Q: What does PBE give for the Σ5(310) grain boundary in copper with segregated niobium?
A: The work of separation is 3.04 J/m², the segregation energy is -1.40 eV per solute, the embrittling potency is -0.862 eV per solute and the segregation energy of the least bound solute is -1.40 eV.

Task: estimate the PBEsol result for the TiN/1.9 nm HfO2/0.7 nm SiO2 gate stack with 3 N in the O layer and 4 Mo in the contact atomic layer.
Answer: work of separation 7.29 J/m²

Task: estimate the PBE result for the NbN/2.5 nm HfO2/0.4 nm SiO2 gate stack with 3 N in the O layer and 4 Ir in the contact atomic layer.
Answer: work of separation 5.45 J/m²

Task: estimate the PBEsol result for NiSi2 on Si, type B, doped to 3 × 10²⁰ cm⁻³.
Answer: work of separation 2.65 J/m²

Q: What does PBE give for the La-first Y3Si5/Si interface at a doping concentration of 3 × 10²⁰ cm⁻³?
A: The work of separation is 2.76 J/m².

Task: estimate the PBE result for HfN/HfO2/SiO2 (t_HfO2 = 2.6 nm, t_SiO2 = 0.5 nm, O plane with 2 C + 1 N, 2nd-plane vacancies: 2).
Answer: work of separation 5.57 J/m²

Task: estimate the VASP (PBEsol) result for Re Σ7(21-30) grain boundary with B.
Answer: work of separation 5.97 J/m², embrittling potency -1.10 eV per solute, segregation energy of the least bound solute -1.68 eV and boundary expansion 0.303 Å

Task: estimate the PBE result for the Ir Σ5(210) grain boundary co-doped with Be and Hf.
Answer: work of separation 4.95 J/m², segregation energy -1.40 eV per solute, embrittling potency -0.329 eV per solute and segregation energy of the least bound solute -1.49 eV

Q: What does PBEsol rigid separation give for the WC/2.8 nm HfO2/0.4 nm SiO2 gate stack with 1 N in the O layer and 2 Pt in the contact atomic layer?
A: The work of separation is 4.58 J/m².

Q: What does PBE give for the Σ5(310) grain boundary in copper with segregated titanium?
A: The work of separation is 2.96 J/m², the segregation energy is -1.00 eV per solute and the segregation energy of the least bound solute is -1.00 eV.

Task: estimate the PBEsol result for Rh on 1-plane ZnS on Ge(110).
Answer: work of separation 1.58 J/m²

Q: What does our DFT code (PBE) give for Cu Σ5(210) with Ca and S?
A: The work of separation is 1.45 J/m², the segregation energy is -1.78 eV per solute and the embrittling potency is 0.783 eV per solute.